Calculated properties

According to GGA-PBEsol, vacancy-ordered double perovskite cesium hexabromopalladate(IV) has a lowest ω_opt(Γ) (< 0 if imaginary) of 43.14 1/cm. According to r²SCAN, ScInO3 (R32, #155) (+2% biaxial strain in the (0001) plane) has a harmonic mean of the directional hole effective masses of 2.811 m0 and a ⟨σ_∥⟩ (tension positive) of 6.606 GPa. According to GGA-PBEsol, Cd3ZnS2Se2 (Cmm2, #35) has a harmonic mean of the directional hole effective masses of 0.231 m0. According to LDA, La2ScV (Pmm2) (on the lattice of La2ScNb) has a total magnetic moment per atom of 0.32 Bohr magnetons per atom. At the GGA-PBEsol level, Co2Pd2Fe (R3m, #160) shows an average DOS within approximately ±0.2 eV of the Fermi level of 0.982 states/eV per atom, a spin polarisation of the electronic states near the Fermi level of -60.20 % and a maximum local spin moment of 2.725 μ_B. At the PBE+D3(BJ) level, ZrSnAs2I2 (P2/m, #10) (+3% biaxial strain in the (100) plane) shows a V/N of 30.1 Å³ per atom. At the rev-vdW-DF2 level, WAsI (Pm, #6) (-4.5% biaxial strain in the (001) plane) shows a V/N of 22.0 Å³ per atom. At the PET-OMAD-S (machine-learned potential) level, Hf2TiC3 (P-3m1, #164) shows a V/N of 11.5 Å³ per atom. According to LDA, Au2AgIn2 (P3m1, #156) (at 2 GPa) (remark: doubtful) has an average DOS within approximately ±0.2 eV of the Fermi level of 0.325 states/eV per atom. According to GGA-PBEsol, CdZn5S3Se3 (Cm, #8) (-1.5% biaxial strain in the (001) plane, other dimensions held) has an electron effective mass of 0.13 m0. At the LDA level, TiNbAlC (P-6m2, #187) shows a calculated band gap E_g of 0.00 eV. At the GFN1-xTB (tight binding) level, Sn3Si5 (C2/c, #15) (remark: without LO-TO splitting) shows an ω_max(Γ) of 505 1/cm. According to PET-OMat-S (machine-learned potential), Ta5VC4 (P-3m1) has an elastic stiffness coefficient c11 of 366.4 GPa, an elastic stiffness coefficient c12 of 110.0 GPa, an elastic stiffness coefficient c13 of 166.6 GPa, an elastic stiffness coefficient c33 of 422.7 GPa and an elastic stiffness coefficient c44 of -516.2 GPa. According to HSE06@PBE, a sheet of Al2SeS (+2% biaxial strain in its plane) has a calculated band gap E_g of 2.71 eV. According to HSEsol, MgZn5Se3Te3 (P3m1, #156) (on the lattice of CdZn5Se3Te3) has a calculated smallest direct gap of 1.538 eV. According to GGA-PBE, SiGe (Pm, #6) has a K_0 of 74 GPa.